Computed values

Within RPBE//r2SCAN+rVV10, the ligand transfer F* + AlCl2(CH3) → Cl* + AlFCl(CH3), which hands Cl to a top Hf atom (originally bonded to 5 F and 1 O) on amorphous HfO2 with 6.7 F per nm² (1.19 nm² cell) (remark: r2SCAN+rVV10 missed its lab check on barriers; a higher saddle may lie on the way; one patch of a glass that a learned potential made; the surface is metastable, as it has a lower form) is found to have a forward activation barrier starting from the adsorbed reactant of 0.62 eV, a saddle-point energy relative to the separated reactants of -0.25 eV and an E_a,rev (from the adsorbed products) of 0.59 eV.
The reaction Al(CH3)3(g) + H* → Al(CH3)2* + CH4(g) (exchange with a surface group; the molecule's C atom bonds to the surface group's H atom, and the rest of the molecule stays on the surface) at a surface In atom on H-covered InN(0001) (H on three top atoms in four, 1.30 nm² cell) was studied in r2SCAN+rVV10 (remark: not checked against measurements; a carrier lies partly on the slab's underside; the barrier may be largely the molecule's release from another site), where its surface reaction barrier from the adsorbed reactant, E_act equals 1.14 eV and its ΔE_TS with reactants at infinite separation as reference equals -0.07 eV.
The reaction O-SbCl2* + H2O + H2O → O-SbCl(OH)* + HCl + H2O (co-reactant's ligand exchange; following O-H* + SbCl3 → O-SbCl2* + HCl; the grafted Sb is bonded to one O of the surface) on α-cristobalite SiO2(101) with 4.9 single silanols per nm² (1.63 nm² cell) was studied in rev-vdW-DF2//r2SCAN+rVV10 (remark: r2SCAN+rVV10 missed its lab check on barriers; the saddle may be that of another motion), where its surface reaction barrier from the adsorbed reactant, E_act equals 0.64 eV, its ΔE_TS with reactants at infinite separation as reference equals -0.58 eV, its reverse barrier from an intermediate equals 0.45 eV and its overall activation energy, largest rise from any state to a later one, with desorption included equals 1.77 eV.
The reaction Si-H* + Ti(C5Me5)(OMe)3 → Si-Ti(C5Me5)(OMe)2* + MeOH (ligand exchange on a hydrogen-ended surface) on Si(100)-(2×1) with a monolayer of hydrogen (one H on every dimerized Si) (periodic cell with a 1.18 nm² cross section) was studied in rev-vdW-DF2//r2SCAN+rVV10 (remark: not checked against measurements; the saddle may be that of another motion), where its E(TS) − E(adsorbed reactants) equals 1.15 eV, its saddle-point energy relative to the reactant asymptote equals 0.44 eV, its E_a,rev (from adsorbed products) equals 0.03 eV and its overall activation energy (maximum energy increase from any state to any later state, including desorption) equals 1.26 eV.
The reaction N-H* + Mn(iPr-amd)2 → N-Mn(iPr-amd)* + HiPr-amd (first ligand exchange; iPr-amd = N,N'-diisopropylacetamidinato) on β-Si3N4(0001) surface with 6.0 NH2/nm² and 6.0 NH/nm² (1.50 nm² slab cell) was studied in ωB97M-V//r2SCAN+rVV10 (remark: r2SCAN+rVV10 missed its lab check on barriers; a higher saddle may lie on the way), where its surface reaction barrier from the adsorbed reactant, E_act equals 0.53 eV, its ΔE_TS with reactants at infinite separation as reference equals -0.75 eV, its activation energy of the reverse reaction starting from the adsorbed products equals 0.24 eV and its overall activation energy, largest rise from any state to a later one, with desorption included equals 1.39 eV.
Within RPBE//r2SCAN+rVV10, the reaction H2Se(g) → SeH* + H* (dissociative adsorption) at neighbouring atoms of two dimers in one row (bare Ge and bare Ge) on clean Ge(001)-2×1 (2.56 nm² cell) (remark: r2SCAN+rVV10 missed its lab check on barriers) is found to have a surface reaction barrier from the adsorbed reactant, E_act of 0.09 eV, a ΔE_TS with reactants at infinite separation as reference of -0.22 eV and a reverse reaction barrier of 0.80 eV.
The reaction CH3* + H* → CH4(g) (recombinative desorption) at two bonded surface atoms (Ga-CH3 and P-H) on otherwise bare GaAs(110) (1.35 nm² slab cell) was studied in rev-vdW-DF2//r2SCAN+rVV10 (remark: r2SCAN+rVV10 missed its lab check on barriers; a higher saddle may lie on the way), where its activation barrier equals 1.78 eV and its activation energy of the reverse reaction starting from the adsorbed products equals 1.86 eV.
Within rev-vdW-DF2//r2SCAN+rVV10, the reaction AsH3(g) → AsH2* + H* (dissociative adsorption; AsH2 goes to the In atom and H to the P atom) at two bonded surface atoms (bare In and bare P) on adsorbate-free InP(111)A in its (2×2) phase (1.80 nm² slab cell) (remark: r2SCAN+rVV10 missed its lab check on barriers) is found to have a surface reaction barrier from the adsorbed reactant, E_act of 0.84 eV, a ΔE_TS with reactants at infinite separation as reference of 0.54 eV and a reverse reaction barrier of 1.24 eV.
Within rev-vdW-DF2//r2SCAN+rVV10, the etch step (*Ge)2(*GeH)Si(OH) + HBr(g) → (*Ge)(*GeH)SiBr(OH) + *GeH (HBr breaking the Si-Ge back bond) on Si0.5Ge0.5(100), with OH on each dimer's Si and H on its Ge, on alternate sides of the row (at the Si that starts bonded to O at 1.66, Ge at 2.39, Ge at 2.39 and Ge at 2.46 Å, whose 2.39 Å bond breaks, 1.22 nm² cell) (remark: r2SCAN+rVV10 missed its lab check on barriers; one random arrangement of the alloy) is found to have an E(TS) − E(adsorbed reactants) of 0.71 eV, a saddle-point energy relative to the separated-reactant asymptote of 0.23 eV, an activation energy of the reverse reaction of 0.43 eV and an overall energy barrier (largest rise from any state to a later one) of 0.71 eV.